Simulation summary

Rb3HoTm2O6 (C2/m, No. 12) was studied in r2SCAN, where its conduction-band effective mass along b equals 0.54 m_0, its electron mass parallel to the a-axis equals 0.54 m_0 and its electron effective mass perpendicular to the ab plane equals 0.65 m_0.
Within r2SCAN, K2EuNb6Cl18 (R-3) is found to have an on-site magnetic moment m_Eu of 6.78 Bohr magnetons.
Within r2SCAN, SmRh2Ge2 (I4/mmm, No. 139) is found to have an imaginary part of the dielectric constant due to interband transitions at 0.5 eV of 49, an imaginary part of the dielectric constant due to interband transitions at 0.75 eV of 36, an imaginary part of the dielectric constant due to interband transitions at 1 eV of 30, an imaginary part of the dielectric constant due to interband transitions at 1.25 eV of 23, an imaginary part of the dielectric constant due to interband transitions at 1.5 eV of 19 and an imaginary part of the dielectric constant due to interband transitions at 2 eV of 15.
Within r²SCAN+U+rVV10, MoF5 (molybdenum(V) fluoride) (C2/c, No. 15) is found to have an effective mass of electrons of 6.30 m_0.
Ti3Pt4In (Pmma, No. 51) was studied in r2SCAN, where its In 5p electron count per atom (filled states) equals 2.5 and its barycentre of the filled part of the In 5p band referenced to the Fermi energy equals -4.19 eV.
MgZrN2 (R-3m, No. 166) was studied in r2SCAN, where its band gap E_g neglecting spin-orbit coupling (r2SCAN) equals 1.45 eV.
CoRu4Ir (Amm2) was studied in r2SCAN, where its bulk modulus B_0 equals 315 GPa.
Within r²SCAN shifted to the HSE06 gap, Ca11(CN2)2N6 (P42/mnm, No. 136) is found to have a computed E_onset − E_g of 0.66 eV, an optical absorption edge at 10 μm⁻¹ (direct transitions only) of 3.10 eV, a direct optical absorption coefficient α at λ = 589 nm of 0.18 per μm and an ideal PCE at 0.5 μm absorber thickness (direct transitions only) of 13.7 %.